monoclinic hafnium oxide, N_O defect, O site with 3 Hf ligands, mean bond length 2.08 Å, net spin moment 0 μB when the charge is +3 and 1 μB when it is +2, metastable geometry at charge +2 / HISS (remark: one charge is never the lowest (negative U); a lower electronic state was found; the carrier changes its orbital on the way; one vibration describes it poorly; such barriers missed their lab check, and real ones can be far lower) / ΔEb for e⁻ capture (Marcus), initial charge state +3 0.14 eV